## the reaction Sc(N(CH3)2)3* → Sc(N(CH3)2)2* + N(CH3)2* on Al/Sc-terminated Al3Sc(111) precovered with 10.3 Sc per nm², 2.03 nm² cell
rev-vdW-DF2 results
Sc-N distance in the transition state (breaking bond): 4.16 Å
magnitude of the transition state's imaginary frequency (rigid slab): 24 cm-1
net Bader charge on the adsorbate in the transition state: -1.49 e
zero-point correction to the forward barrier: -0.05 eV